DFT results

Pd$_{5}$Ag$_{2}$Cu$_{2}$Sn$_{3}$ (Imm2) by HSE06 → density of states within about 0.4 eV of the Fermi level 0.296 states/eV per atom
CuCNS (P63mc), Hg substituting for Cu, 1 in 8 by PBEsol (remark: doubtful) → net spin moment of the cell 0.101 μB, largest spin moment on one atom 0.019 μB
(10$\bar{1}$0) Au$_{3}$Bi$_{5}$Sb surface (P31m), d$_{slab}$ = 5.9 Å by vdW-DF-cx (remark: doubtful) → work function 4.03 eV
TaWMo2 (P4/mmm), (110) surface, 4.5 Å film by r2SCAN → density of states within about 0.2 eV of the Fermi level 1.118 states/eV per atom
(010) MgCd$_{2}$S$_{3}$ surface (Immm), d$_{slab}$ = 10.7 Å by BEEF-vdW (remark: doubtful: it includes the strain energy of another functional's geometry) → surface energy 0.38 J/m2
Ca$_{4}$MgTeS$_{4}$ (Immm) by mBEEF → volume 24.2 Å³/atom
BaSrTe2 (R-3m) by HSE06 → calculated smallest direct gap 2.952 eV
LaCuP (Cmcm) by r2SCAN → density of states within about 0.4 eV of the Fermi level 0.577 states/eV per atom
ordered Ta$_{0.25}$Nb$_{0.75}$P (Cm) by r2SCAN (remark: doubtful: the average over energy may be far from the value at the Fermi level itself, and can even change the other way) → density of states within about 0.4 eV of the Fermi level 0.202 states/eV per atom
(100) MnFe$_{2}$Ni$_{3}$ surface (C2/m), d$_{slab}$ = 14.9 Å by SOGGA → work function 4.20 eV
Sn$_{4}$PbGe$_{3}$Se$_{2}$Te$_{6}$ (Pm) by PBEsol → volume 28.4 Å³/atom
VSn$_{2}$PtS$_{7}$Te (Cm) by HSE03 → largest spin moment on one atom 1.832 μB